Simulation summary

With SevenNet-0 (machine-learned potential), we obtain for orthorhombic CoScSn (Fmmm) (remark: doubtful: it relaxed to a cell whose proportions differ from the given one's by over 8%) a ΔEf of -0.4 eV atom⁻¹.

Calculations on a neutral W vacancy in WMoS4 (P-6m2) (under +3% of biaxial strain in the (0001) plane, 24-atom cell, from the pure elements) with PET-OMat-S+D3(BJ) (machine-learned potential) yield an E_form of 6.2 eV.

In the lab, Au (Fm-3m) shows a mean surface energy of 1.4 J/m² (solid-vapor). With LDA (VWN), we obtain for a cubic Au(111) slab (Fm3̄m) (11.8 Å film) (remark: doubtful: it includes the strain energy of another functional's geometry) a surface energy γ of 1.2 J/m^2.

With DFT-r2SCAN, we obtain for a (010)-oriented slab of GeNiPdSi (about 12 Å thick (on the ordered crystal's own axes), with Pt for the outermost Ge) a density of states N(E) averaged over approximately EF ± 0.2 eV of 0.468 states/eV per atom.